magnesium diarsenate [P1̄] | rSCAN | onset energy of strong light absorption (abs. coeff. 10/μm): 5.363 eV | 589 nm reflectivity: 7.811 % | refractive index at 589 nm: 1.776 | absorption index k at 589 nm: 0.000 | refractive index at 193 nm: 1.969 | absorption index k at 193 nm: 0.368
ε1-tricopper germanide | SOGGA11 | DOS within ~0.2 eV of EF: 0.281 states/eV per atom
Ag2FeCuP2O8 [P-4] | r2SCAN meta-GGA | VRH shear modulus G: 19.76 GPa | Hill Young's modulus EH: 53.48 GPa | elastic constant C11: 160.4 GPa | elastic constant C12: 98.18 GPa | elastic constant C13: 59.98 GPa | elastic constant C33: 40.47 GPa
RbRhS₂ [R3̄m] | PET-OMat-S (machine-learned potential) | bulk elastic modulus: 62 GPa
TaPt₂Ni [Pmmn] | SCAN | DOS within ~0.2 eV of EF: 0.512 states/eV per atom
Ca2Zn6SiGe [Amm2] | DFT (PBEsol) | DOS within ~0.2 eV of EF: 0.269 states/eV per atom
Ba₂SrCoSe₆ [Fm3̄m] | TM | magnetization M: 0.1 μB per atom
YZn₄Ga₂ [Cmmm], 5 GPa | MS1 | computed VBM–CBM gap: 0.0 eV
CdZrSi₂O₇ [C2] | DFT (PBEsol) | cell volume per atom: 12 Å^3/atom
Ba₃CaS₄ [Pmma] | SevenNet-l3i5 (machine-learned potential) | frequency of the highest optical mode at Γ in the computed cell: 235.7 1/cm | configurational energy (P4/mmm ordering taken as zero): -4.227 meV/atom
KCdBiBr₆ [P312] | TM | cell volume per atom: 35 Å^3/atom
MgY₂Ni₄Sn₃ [P4̄m2], cell parameters taken from MgY₂Ni₄Ge₃ | DFT (PBEsol) | DOS within ~0.2 eV of EF: 0.593 states/eV per atom
Na₃LiAl₄C₄ [P6̄m2] | MS2 | DOS within ~0.4 eV of EF: 0.054 states/eV per atom
Ni₅Cu₃ [Cmmm] | r2SCAN meta-GGA | cell volume per atom: 11 Å^3/atom
NpTe [Fm-3m] | DFT (PBEsol) | volumetric mass density: 10.66 g/cm3 | average nearest-neighbor distance: 3.051 Å | a-axis length: 6.102 Å | mean bond length between the Te site and its 6 nearest neighbours: 3.051 Å [expt.: a = 6.204 Å (NaCl type, 298 K)]
C₆H₆F₈O₆ [C2/c], 4 GPa | DD-r2SCANH | computed VBM–CBM gap: 9.3 eV